Formula & Theory & Remark & Result \\
\hline
In0.5Ga0.5As/AlAs on In0.25Al0.75As(001) & HSE06+SOC & - & E$_{c}$(second layer) - E$_{c}$(first layer) 0.521 eV; E$_{v}$(first layer) - E$_{v}$(second layer) 0.576 eV; calculated bandgap of the first layer 0.727 eV; calculated bandgap of the second layer 1.82 eV \\
Si0.1875Ge0.8125/Ge on Si0.5Ge0.5(001) & HSE06+SOC & - & E$_{c}$(second layer) - E$_{c}$(first layer) 0.0649 eV; E$_{v}$(first layer) - E$_{v}$(second layer) -0.196 eV; calculated bandgap of the first layer 0.812 eV; calculated bandgap of the second layer 0.681 eV \\
interface of GaAs$_{1-x}$Sb$_{x}$ (x = 0.5) with AlAs, coherently strained to (110)-oriented In$_{0.012}$Al$_{0.988}$As & HSE06+SOC & - & E$_{c}$(second layer) - E$_{c}$(first layer) 0.0540 eV; E$_{v}$(first layer) - E$_{v}$(second layer) 1.24 eV; calculated bandgap of the first layer 0.701 eV; calculated bandgap of the second layer 1.99 eV \\
interface of Ba$_{x}$Pb$_{1-x}$TiO$_{3}$ (x = 0.5) with KTa$_{x}$Sb$_{1-x}$O$_{3}$ (x = 0.5), coherently strained to (001)-oriented Ba$_{0.5}$Pb$_{0.5}$TiO$_{3}$ & a dielectric-dependent hybrid+SOC & this method failed a lab check: barrier for electrons & E$_{c}$(second layer) - E$_{c}$(first layer) 1.18 eV \\
interface of Si$_{0.4375}$Ge$_{0.5}$Sn$_{0.0625}$ with Si, coherently strained to (001)-oriented Si$_{0.75}$Ge$_{0.25}$ & HSE06+SOC & - & E$_{c}$(second layer) - E$_{c}$(first layer) -0.315 eV; E$_{v}$(first layer) - E$_{v}$(second layer) 0.613 eV; calculated bandgap of the first layer 0.663 eV; calculated bandgap of the second layer 0.961 eV \\
interface of CaSn$_{x}$Ge$_{1-x}$O$_{3}$ (x = 0.75) with PbTiO$_{3}$, coherently strained to (001)-oriented CaTiO$_{3}$ & a dielectric-dependent hybrid+SOC & this method failed a lab check: barrier for electrons & E$_{c}$(second layer) - E$_{c}$(first layer) -0.791 eV \\
interface of Zn$_{x}$Cd$_{1-x}$Se (x = 0.1875) with Cd$_{0.1875}$Mg$_{0.8125}$S$_{0.25}$Se$_{0.75}$, coherently strained to (001)-oriented Zn$_{0.375}$Cd$_{0.625}$Se & HSE06+SOC & - & E$_{c}$(second layer) - E$_{c}$(first layer) 0.901 eV; E$_{v}$(first layer) - E$_{v}$(second layer) 0.732 eV; calculated bandgap of the first layer 1.47 eV; calculated bandgap of the second layer 3.11 eV \\
interface of AlN with Al$_{x}$Ga$_{1-x}$N (x = 0.75), coherently strained to (0001)-oriented AlN & HSE06+SOC & - & E$_{c}$(second layer) - E$_{c}$(first layer) -0.467 eV; calculated bandgap of the first layer 5.64 eV; calculated bandgap of the second layer 5.04 eV \\
In0.625Al0.375P/ZnSe0.875Te0.125 on GaAs(110) & HSE06+SOC & this method failed a lab check: barrier for electrons & E$_{c}$(second layer) - E$_{c}$(first layer) -0.101 eV \\
interface of CdTe with MgSe$_{1-x}$Te$_{x}$ (x = 0.9375), coherently strained to (110)-oriented CdTe & HSE06+SOC & - & E$_{c}$(second layer) - E$_{c}$(first layer) 0.822 eV; E$_{v}$(first layer) - E$_{v}$(second layer) 0.663 eV; calculated bandgap of the first layer 1.27 eV; calculated bandgap of the second layer 2.75 eV \\
interface of InAs$_{1-x}$P$_{x}$ (x = 0.25) with In$_{x}$Al$_{1-x}$P (x = 0.75), coherently strained to (001)-oriented InP & HSE06+SOC & - & E$_{c}$(second layer) - E$_{c}$(first layer) 0.682 eV; E$_{v}$(first layer) - E$_{v}$(second layer) 0.506 eV; calculated bandgap of the first layer 0.570 eV; calculated bandgap of the second layer 1.76 eV \\
interface of Al$_{0.8125}$Ga$_{0.1875}$As$_{0.3125}$P$_{0.6875}$ with ZnSe, coherently strained to (110)-oriented Ge & HSE06+SOC & this method failed a lab check: barrier for electrons & E$_{c}$(second layer) - E$_{c}$(first layer) -0.0720 eV \\
interface of Si with Si$_{1-x}$Ge$_{x}$ (x = 0.8125), coherently strained to (110)-oriented Si$_{0.75}$Ge$_{0.25}$ & HSE06+SOC & - & E$_{c}$(second layer) - E$_{c}$(first layer) 0.302 eV; E$_{v}$(first layer) - E$_{v}$(second layer) -0.753 eV; calculated bandgap of the first layer 1.05 eV; calculated bandgap of the second layer 0.601 eV \\
interface of In$_{x}$Ga$_{1-x}$As (x = 0.4375) with In$_{x}$Ga$_{1-x}$As (x = 0.125), coherently strained to (001)-oriented In$_{0.125}$Al$_{0.875}$As & HSE06+SOC & - & E$_{c}$(second layer) - E$_{c}$(first layer) 0.174 eV; E$_{v}$(first layer) - E$_{v}$(second layer) 0.0847 eV; calculated bandgap of the first layer 0.764 eV; calculated bandgap of the second layer 1.02 eV \\
CdTe/CdSe0.5625Te0.4375 on CdTe(110) & HSE06+SOC & - & E$_{c}$(second layer) - E$_{c}$(first layer) -0.595 eV; E$_{v}$(first layer) - E$_{v}$(second layer) 0.201 eV; calculated bandgap of the first layer 1.27 eV; calculated bandgap of the second layer 0.873 eV \\
Si0.71875Ge0.28125/Si0.5Ge0.5 on Si0.625Ge0.375(001) & HSE06+SOC & - & E$_{c}$(second layer) - E$_{c}$(first layer) 0.191 eV; E$_{v}$(first layer) - E$_{v}$(second layer) -0.185 eV; calculated bandgap of the first layer 0.959 eV; calculated bandgap of the second layer 0.965 eV \\